First-principles data

fluorine substituting for sulfur in a free-standing 2H Janus WSSe single layer
functional: r2SCAN+rVV10 + spin-orbit coupling
remark: such values missed their lab check
(+/0) thermodynamic transition level above the valence band edge: 0.72 eV
(+/0) thermodynamic transition level below the conduction band edge: 0.86 eV
Fermi-level position of the +1/0 charge-state transition, with the vacuum level as zero: -4.71 eV
(0/-) thermodynamic transition level above the valence band edge: 1.72 eV
(0/-) thermodynamic transition level below the conduction band edge: -0.14 eV
Fermi-level position of the 0/-1 charge-state transition, with the vacuum level as zero: -3.71 eV

amorphous In-Ga oxide (In:Ga = 1:2), Ga atom (neighbours O at 1.83, 1.84 and 1.90 Å; H at 1.79 Å; nearest metal Ga at 2.97 Å; 1.79 Å from the defect) with the most spin in its sphere at an O vacancy holding two H (charge +1; as H2; the missing O was bonded to 4 Ga; nearest metals Ga at 1.9 Å, Ga at 2.2 Å, Ga at 2.3 Å, Ga at 2.3 Å and Ga at 3.3 Å)
functional: r²SCAN
remark: a learned potential made the glass; this form is never the stable one in HSE06
s contribution to the local spin moment in the PAW sphere: 0.092 electrons
α minus β p-electron population in the atom's PAW sphere: 0.099 electrons
d component of the site-projected spin magnetisation (PAW sphere): 0.009 electrons

Co (0001), bare, reaction EtOH → OEt* + H* (by O-H scission; EtOH = ethanol), 0.84 nm² supercell, gas pressure 10 Pa
functional: transition-state theory on r2SCAN+rVV10
remark: this method missed its lab check on sticking probabilities; with estimated vibrations
Arrhenius activation energy for reaction from the adsorbed state (250 °C): 0.72 eV
log10 of the frequency factor for reaction of the adsorbed molecule in s⁻¹ at 250 °C: 12.8
decadic logarithm of the rate coefficient in s⁻¹ for reaction out of the adsorbed state at 250 °C: 5.9
log10 k$_{r}$ (reverse reaction, k$_{r}$ in s⁻¹) at 250 °C: -2.8
base-10 logarithm of the reactive sticking coefficient, 250 °C: -3.7

Re$_{2}$C (space group P6$_{3}$/mmc)
functional: PBEsol + Boltzmann transport
remark: the same calculation in r2SCAN missed its lab check
phonon-limited electrical resistivity along a at 295 K: 10.3 μΩ-cm
electrical resistivity due to phonon scattering at 295 K, current along c: 3.97 μΩ-cm
average electrical resistivity over crystal directions at 295 K, phonon scattering only: 6.73 μΩ-cm